{"compound": "*CH3C(CH2)NCCH3 → *CH3CNC(CH2)CH2 + *H on theta-CuAl2(001) (Al-terminated)", "method": "rev-vdW-DF2", "remark": "this method missed its lab check", "activation energy (E_a) relative to the adsorbed reactant state [eV]": 1.22}
{"compound": "N2H4* → NH2NH* + H* on Ir(111) precovered with 13.6 F/nm²", "system": "simulation cell of 1.03 nm² in the surface plane", "method": "rev-vdW-DF2", "remark": "this method missed its lab check on clean surfaces' barriers", "activation energy (E_a) relative to the adsorbed reactant state [eV]": 2.35, "activation energy of the reverse reaction from the separately adsorbed products [eV]": 1.12, "change in apparent activation energy relative to the clean surface, both measured from the gas phase [eV]": -1.15}
{"compound": "the reaction MoH2(EtCp)2* → MoH2(cyclo[C(CHCH3)CHCHCHCH])(EtCp)* + H* on Mo(110)", "method": "RPBE//rev-vdW-DF2", "remark": "it probably has a faster way to split", "activation energy (E_a) relative to the adsorbed reactant state [eV]": 0.48, "E_a,app (from the gas-phase reactant) [eV]": -1.70}
{"compound": "surface reaction CH2NH2_ads → CH2_ads + NH2_ads at the Ni/Si-terminated (111) surface of NiSi", "method": "optB88-vdW//rev-vdW-DF2", "remark": "the same calculation in rev-vdW-DF2 missed its lab check", "activation energy (E_a) relative to the adsorbed reactant state [eV]": 1.07}
{"compound": "reaction cyclo[C(CHCH3)CHCHCHCH]* → cyclo[C(CHCH3)CCHCHCH]* + H* on Si-terminated NiSi2(111)", "method": "rev-vdW-DF2", "remark": "this method missed its lab check", "activation energy (E_a) relative to the adsorbed reactant state [eV]": 1.65, "E_a,app (from the gas-phase reactant) [eV]": -0.56}
{"compound": "Hacac* → acac* + H* on the Cu(111) surface", "system": "Hacac: acetylacetone (enol), acac: acetylacetonate", "method": "r2SCAN+rVV10//rev-vdW-DF2", "remark": "the same calculation in rev-vdW-DF2 missed its lab check", "activation energy (E_a) relative to the adsorbed reactant state [eV]": 0.90, "E_a,app (from the gas-phase reactant) [eV]": 0.09}
{"compound": "the reaction MoI3* → MoI2* + I* on Mo/Si-terminated tetragonal MoSi2(110)", "method": "r2SCAN+rVV10//rev-vdW-DF2", "remark": "the same calculation in rev-vdW-DF2 missed its lab check; the saddle has no imaginary mode on a rigid slab", "activation energy (E_a) relative to the adsorbed reactant state [eV]": 0.56}
{"compound": "reaction NbH2Cp2* → NbH2(Cp)* + (Cp)* on Si-terminated NbSi2(10-12)", "method": "r2SCAN+rVV10//rev-vdW-DF2", "remark": "the same calculation in rev-vdW-DF2 missed its lab check; a much lower path may exist; the saddle is mainly another motion than the bond's breaking", "activation energy (E_a) relative to the adsorbed reactant state [eV]": 1.92}
{"compound": "SiCl4* → SiCl3* + Cl* step on the Si-terminated IrSi(011) slab (axes b < a < c)", "method": "r2SCAN+rVV10//rev-vdW-DF2", "remark": "the same calculation in rev-vdW-DF2 missed its lab check", "activation energy (E_a) relative to the adsorbed reactant state [eV]": 0.81, "E_a,app (from the gas-phase reactant) [eV]": 0.29}
{"compound": "CH3CNHCH2* dissociation to CH3CNHCH* + H* at the (10-15) surface of ruthenium", "method": "RPBE//rev-vdW-DF2", "activation energy (E_a) relative to the adsorbed reactant state [eV]": 0.82}
{"compound": "the reaction N2* → 2 N* on Hf/N-terminated HfN(100)", "method": "optB88-vdW//rev-vdW-DF2", "remark": "the same calculation in rev-vdW-DF2 missed its lab check; the program warned about an electronic state; a much lower path may exist; an earlier saddle may be higher", "activation energy (E_a) relative to the adsorbed reactant state [eV]": 2.57, "E_a,app (from the gas-phase reactant) [eV]": 1.82}
{"compound": "the reaction AlH(CH3O)* → AlH* + CH3O* on Al-terminated Al3Ta(110)", "method": "RPBE//rev-vdW-DF2", "remark": "the saddle has no imaginary mode on a rigid slab; the top lies below the separated reactants or products", "activation energy (E_a) relative to the adsorbed reactant state [eV]": 0.60}
{"compound": "reaction Al(N(CH3)2)(iPr-amd)* → Al(iPr-amd)* + N(CH3)2* on Al/Co-terminated CoAl(110)", "system": "iPr-amd: N,N'-diisopropylacetamidinate", "method": "r2SCAN+rVV10//rev-vdW-DF2", "remark": "the same calculation in rev-vdW-DF2 missed its lab check; the slab's lower magnetic state isn't used", "activation energy (E_a) relative to the adsorbed reactant state [eV]": 0.60}
{"compound": "dissociation of adsorbed cyclo[C(CH2CH3)(O)CHCHCHCH] into adsorbed EtCp and adsorbed O on the Ni(111) surface", "method": "RPBE//rev-vdW-DF2", "activation energy (E_a) relative to the adsorbed reactant state [eV]": 0.44}
{"compound": "the reaction SiFI2* → SiFI* + I* on Si-terminated C54-TiSi2(111)", "method": "optB88-vdW//rev-vdW-DF2", "remark": "the same calculation in rev-vdW-DF2 missed its lab check", "activation energy (E_a) relative to the adsorbed reactant state [eV]": 0.09}
{"compound": "SiCl* → Cl* + Si* on the Si-terminated (110) surface of Mo3Si", "method": "optB88-vdW//rev-vdW-DF2", "remark": "the same calculation in rev-vdW-DF2 missed its lab check", "activation energy (E_a) relative to the adsorbed reactant state [eV]": 0.27}
{"compound": "surface reaction N2(ad) → 2 N(ad) on Rh(111) with coadsorbed NH (4.0 nm⁻²)", "system": "simulation cell of 1.01 nm² in the surface plane", "method": "optB88-vdW//rev-vdW-DF2", "remark": "the same calculation in rev-vdW-DF2 missed its lab check on clean surfaces' barriers", "activation energy (E_a) relative to the adsorbed reactant state [eV]": 2.55, "activation energy of the reverse reaction from the separately adsorbed products [eV]": 2.59, "E_a,app (from the gas-phase reactant) [eV]": 2.00, "change in apparent activation energy relative to the clean surface, both measured from the gas phase [eV]": 0.29}
{"compound": "surface reaction Al(CH3)F_ads → AlF_ads + CH3_ads at the Al/Ir-terminated (110) surface of IrAl", "method": "rev-vdW-DF2", "remark": "this method missed its lab check", "activation energy (E_a) relative to the adsorbed reactant state [eV]": 0.81}
{"compound": "surface reaction PF2_ads → PF_ads + F_ads on NiAl(110), Al/Ni termination", "method": "rev-vdW-DF2", "remark": "this method missed its lab check", "activation energy (E_a) relative to the adsorbed reactant state [eV]": 0.08}
{"compound": "reaction Ti(N(CH3)2)2(NH3)Cl2* → Ti(N(CH3)2)2Cl2* + NH3* on N/Ti-terminated TiN(100)", "method": "r2SCAN+rVV10//rev-vdW-DF2", "remark": "the same calculation in rev-vdW-DF2 missed its lab check", "activation energy (E_a) relative to the adsorbed reactant state [eV]": 1.33}
{"compound": "reaction Al(Cp)* → Al* + (Cp)* on Al-terminated Al3Ti(110)", "method": "RPBE//rev-vdW-DF2", "activation energy (E_a) relative to the adsorbed reactant state [eV]": 0.92, "E_a,app (from the gas-phase reactant) [eV]": -0.38}
{"compound": "reaction Ru(dmbd)(CO)3* → Ru(dmbd)(CO)2* + CO* on Al-terminated RuAl(100)", "system": "dmbd: 2,3-dimethylbutadiene", "method": "rev-vdW-DF2", "remark": "this method missed its lab check", "activation energy (E_a) relative to the adsorbed reactant state [eV]": 0.72, "E_a,app (from the gas-phase reactant) [eV]": -0.57}
{"compound": "the reaction CH3O* → CH3* + O* on N-terminated ε-TaN(10-11)", "method": "optB88-vdW//rev-vdW-DF2", "remark": "the same calculation in rev-vdW-DF2 missed its lab check", "activation energy (E_a) relative to the adsorbed reactant state [eV]": 1.24}
{"compound": "the reaction NiCp2* → Ni(Cp)* + (Cp)* on Ni-terminated δ-Ni2Si(100) (axes b < a < c)", "method": "r2SCAN+rVV10//rev-vdW-DF2", "remark": "the same calculation in rev-vdW-DF2 missed its lab check; DFT didn't follow the whole path; the saddle is mainly another motion than the bond's breaking", "activation energy (E_a) relative to the adsorbed reactant state [eV]": 0.71, "E_a,app (from the gas-phase reactant) [eV]": -0.89}